CaIn₃Pd₄Sr₂ (C222, No. 21), K at the Sr position, on 1 of 6 sublattice sites; AM05; density of states within about 0.4 eV of the Fermi level: 0.523 states/eV per atom
Co₂Ga₂Sn (P-3m1, No. 164), Si at the Ga position, 25% Si substitution; r2SCAN; density of states within about 0.4 eV of the Fermi level: 0.568 states/eV per atom
AlFe₂Zn (P4/mmm, No. 123), Ga at the Al position, on 1 of 8 sublattice sites; HSE12s; density of states within about 0.4 eV of the Fermi level: 0.262 states/eV per atom; spin polarisation near the Fermi level: -32.82 %; net spin moment of the cell: 45.85 μB; largest spin moment on one atom: 3.180 μB
B₃Ru₂ (P6₃/mmc, No. 194), Zr at the Ru position, on 1 of 16 sublattice sites; r2SCAN+rVV10; density of states within about 0.4 eV of the Fermi level: 0.220 states/eV per atom